Calculated properties

1. RuCp2 adsorbed on Ru(10-15) precovered with 8.9 NH per nm², 1.69 nm² cell: rev-vdW-DF2 (remark: this method missed its lab check on clean surfaces) adsorbate binding energy (negative = attractive) -0.84 eV
2. sapphire (aluminum oxide), V(O)–Mg(Al) complex, spin-polarized, total moment 0 μB at charge state +1 and 1 μB at charge state 0: HISS + one-dimensional multiphonon theory with HSE06 coupling (remark: other routes probably dominate; such values missed their lab check badly, and real capture can be far faster) electron capture cross section by direct multiphonon emission at 300 K for the defect in charge state +1 2.2e-24 cm²
3. Si vacancy on the Si termination of C11b-phase WSi2(101), bulk-truncated surface, most stable termination: DFT-r2SCAN (remark: not checked against measurements; this ideal face wouldn't be stable in equilibrium; may not be converged with the cell's size) 300 °C effective formation energy referred to the bulk crystal at stoichiometry 2.14 eV
4. amorphous oxide of In and Ga in the atomic ratio 1:1, In atom (bonded to 5 O; 3.39 Å from the defect) at an O vacancy holding one H (charge +1; as H on metal; the missing O was bonded to 1 In and 2 Ga; nearest metals Ga at 1.6 Å, In at 2.2 Å, Ga at 2.8 Å, In at 3.4 Å and Ga at 3.6 Å): DFT-r2SCAN (remark: such values missed their lab check, which had only other elements; a learned potential made the glass; includes a lasting rearrangement of the glass) ¹¹⁵In C_Q 234 MHz, quadrupolar asymmetry parameter ηQ 0.54
5. an O vacancy with added N near the interface of SiO2 on Si(001) (model 3), 0.3 Å into the Si from interface 1: DFT-HSE06 (remark: one site in one model; shallow levels aren't counted; includes a wider rearrangement of the stack; its depth differs with its charge) stable defect charge at EF − EV = 0, with EV that of Si 1 e, stable defect charge at the n-type limit of the Si gap (EF = E_CBM) -1 e
6. adsorbate-free β-Si3N4(0001), surface N atom (bonded to 2 Si, and to B of the adsorbate; 0.2 Å below the adsorbate-free surface's top heavy atom) beside reacted BF3 (split into BF2 (on N and Si) and F (on Si)), θ = 0.67 nm⁻²: HSE06 ΔSCF on r2SCAN+rVV10 geometries (remark: its lab check passed, but had no case like this; the surface is metastable, as it has a lower form; other products may be lower) BE(N 1s) relative to E_vac of the surface prior to adsorption (single-line experimental calibration) 404.36 eV, N 1s binding energy shift relative to the substrate peak 1.70 eV
7. wurtzite aluminum nitride (space group No. 186), V(N)–Ga(Al) complex, charge 0, spin 1/2, about C1 symmetry, nucleus: N with 4 Al at 1.88 to 1.90 Å, 4.79 Å from the atom with the most spin: DD-PBE0 on HSE06 geometries a_iso(¹⁴N) 16.9 MHz, ¹⁴N dipolar HFCC A_dip (A∥ = A_iso + 2A_dip) 1.76 MHz, ¹⁴N quadrupole coupling constant e²qQ/h -0.12 MHz, net unpaired spin inside the atomic Voronoi polyhedron 0.042 electrons
8. bare (010) surface of NiSi (space group Pnma, b < a and b < c), surface Si atom (bonded to 4 Ni and Si, and to O of the adsorbate; level with the adsorbate-free surface's top heavy atom) beside intact adsorbed Si(OEt)4, θ = 0.44 nm⁻²: RPBE ΔSCF on r2SCAN+rVV10 geometries (remark: its lab check passed, but had no case like this; the thin slab distorts; the surface is metastable, as it has a lower form) Si 2p3/2 core-level binding energy relative to EF (calibrated against one experimental peak) 100.15 eV, Si 2p3/2 binding energy shift relative to the substrate peak 0.47 eV
9. Co (space group Fm-3m), solute Sn on the (111) surface, unreconstructed, with the B step (close-packed, with a triangular microfacet), on the vicinal (332) surface with terraces 11.3 Å wide, one Sn per 7.3 Å of step, with Sn as an adatom on the terrace, in an hcp hollow: DFT-PBEsol atomic magnetic moment of tin 0.1 Bohr magnetons
10. ferroelectric lithium tantalate (space group No. 161), point defect Ag(Ta): G0W0@r2SCAN + r2SCAN relaxation energies (remark: less sure for a partly filled d or f shell; the host's gap is unsure; not converged with the cell's size; not checked against measurements) (-3/-4) charge transition level above the VBM 3.52 eV
11. Al7BN8 (space group Cm), Ag on B's site, an ordered alloy: DFT-r2SCAN (remark: this charge state isn't settled) shortest Ag–N bond length, q = +1 2.15 Å, off-centre displacement of the Ag atom at charge +1 0.10 Å, shortest Ag–N bond length, q = 0 2.17 Å, off-centre displacement of the Ag atom at charge 0 0.18 Å
12. TaN (tantalum nitride) (space group No. 187), point defect Ca(Ta), chemical potentials bounded by the elemental phases or spontaneous vacancy formation, competing compounds not considered: optB86b-vdW on r2SCAN geometries (remark: not checked against measurements; a structure wasn't relaxed in its final electronic state) defect formation energy of dissolved Ca, Ta-rich chemical potentials, bulk Ca reference 2.60 eV, defect formation energy of dissolved Ca, N-rich chemical potentials, bulk Ca reference -0.07 eV
13. [Sn(C3H2O4)(OH)3(H2O)]⁻ in aqueous solution, distorted octahedral, singlet, ligand bound by 2 carboxyl O; ligand, in any protonation state: malonate: ωB97M-V/SMD//B3LYP-D4 with no outer waters ε_HOMO -10.075 eV, lowest unoccupied molecular orbital (LUMO) energy (state may be diffuse) 0.403 eV, continuum solvation energy -314.1 kJ/mol, dipole moment (origin at the center of mass) 10.21 D
14. amorphous In-Ga-Zn oxide (In:Ga:Zn = 2:1:2), O atom (neighbours Ga at 1.93 Å (which has 3 O), In at 2.06 Å (5 O), In at 2.08 Å (4 O); 2.99 Å from the defect) at an O vacancy (charge 0; the missing O was bonded to 1 In, 1 Ga and 1 Zn; nearest metals Ga at 1.7 Å, Zn at 1.8 Å, Zn at 2.6 Å, In at 2.9 Å and Ga at 3.7 Å): r2SCAN ΔSCF (remark: not checked against measurements; a learned potential made the glass) ΔEB(O 1s) with respect to the pristine-film O average -0.04 eV
15. atomic N adsorbed on fluorinated anatase TiO2(001), with 4.7 terminal F per nm², coverage 0.78 per nm²: RPBE-D3//r2SCAN+rVV10 (remark: not checked against measurements; the real surface's reconstruction is left out; a bond of the surface opens) electronic adsorption energy ΔE_ads, exothermic negative -1.93 eV, adsorption energy referenced to half a gas-phase N2 molecule 3.13 eV
16. h-BN (space group P63/mmc), C on N's site next to C on N's site, at the measured lattice, charge +1, spin 1/2, about C2v symmetry, nucleus: B with 2 N at 1.42 to 1.43 Å and 1 C at 1.52 Å, 1.52 Å from the atom with the most spin, mean of 2 alike: r2SCAN on HSE06 geometries ¹¹B quadrupolar coupling constant CQ 4.13 MHz, net unpaired spin inside the atomic Voronoi polyhedron 0.012 electrons
17. uncovered GaN(10-10), band of the Mo-O stretch of O bonded to Mo (one mode per cell) at the reacting site after the step MoO2Cl2 → MoO2Cl* + Cl*, A_cell = 1.0 nm²: r2SCAN+rVV10 (remark: the product may have lower forms) harmonic vibrational frequency 1037 cm-1
18. clean (100) surface of TiN, one impact of a neutral 5 eV O atom, at normal incidence onto a 0 K slab, trajectory passing 1.08 Å from N at the top and 1.12 Å from Ti 0.2 Å lower, depths measured from the host's highest atom, positive downward, negative above: r2SCAN molecular dynamics (remark: one trajectory, not a mean) projectile dNN (t = 1.1 fs) 3.01 Å, projectile dNN (t = 8.7 fs) 2.46 Å, projectile dNN (t = 15.5 fs) 1.97 Å, projectile dNN (t = 23.1 fs) 1.38 Å, projectile dNN (t = 24.1 fs) 1.36 Å, projectile dNN (t = 34.8 fs) 1.85 Å
19. isolated Mo adatom on clean m-ZrO2(-111), adsorption only, no surface reaction: r2SCAN+rVV10 (remark: this method missed its lab check; rests on an intact structure that is metastable against reacting with the surface) adatom adsorption energy vs. free atom, sign chosen so that positive means bound 1.28 eV
20. antiferrodistortive STO, point defect Cd(Ti), charge -1, spin 1/2, about C1 symmetry, nucleus: Cd with 6 O at 2.14 to 2.22 Å, part of the defect, 4.38 Å from the atom with the most spin: r2SCAN on HSE06 geometries (remark: this charge is never the stable one; some of the distortion may be the host's own; the isotropic part lacks core polarization) Fermi contact coupling constant of ¹¹¹Cd 75.1 MHz, b(¹¹¹Cd) [A∥ = a + 2b] -21.2 MHz
21. hmds⁺ (rearranged) + MoF5 + 2 e⁻ dissociative-ionization channel of e⁻ + MoF5(hmds) in the gas phase, hmds: bis(trimethylsilyl)amido: r2SCAN-D4//ωB97X-D3(BJ) (remark: not checked against measurements) 0 K thermochemical limit for the reaction 8.45 eV
22. amorphous oxide of In and Ga in the atomic ratio 2:1, O atom (neighbours In at 2.08 Å (which has 5 O), In at 2.12 Å (5 O), In at 2.18 Å (5 O), In at 2.61 Å (6 O); 2.58 Å from the defect) at interstitial H (charge -1; as H on metal; nearest metals In at 1.9 Å, In at 1.9 Å, Ga at 2.3 Å, In at 3.2 Å and Ga at 3.3 Å): r2SCAN ΔSCF (remark: not checked against measurements; a learned potential made the glass; usually not the lowest form at this charge; without the cell's charged background, about 0.2 eV higher per unit of positive charge) ΔEB(O 1s) with respect to the pristine-film O average -0.32 eV
23. In-Ga-Zn oxide (amorphous, 2:1:3 metal atomic ratio), Zn atom (neighbours O at 1.91, 1.92 and 2.09 Å; H at 1.67 Å; nearest metal Zn at 2.69 Å; 1.67 Å from the defect) at interstitial H (charge -1; as H on metal; nearest metals Zn at 1.7 Å, Zn at 1.7 Å, Zn at 2.5 Å, Zn at 2.7 Å and In at 3.0 Å): LAK on r2SCAN geometries (remark: such values missed their lab check; a learned potential made the glass; usually not the lowest form at this charge; includes a lasting rearrangement of the glass; the sign means little, as η is near 1) ⁶⁷Zn quadrupolar coupling constant C_Q -25.0 MHz, quadrupolar asymmetry parameter ηQ 0.96
24. O-vacancy defect in a-In-Ga-Zn-O of metal composition In:Ga:Zn = 2:1:1 (atomic): HSE06 (relaxed in HSE06) (remark: a learned potential made the glass; not checked against measurements; the RPA puts such levels lower in energy; some of its traps are shallow in r2SCAN, and may ionise in a larger cell) standard deviation of the (+2/0) charge transition level over sites, after any downhill hop in each charge state 0.29 eV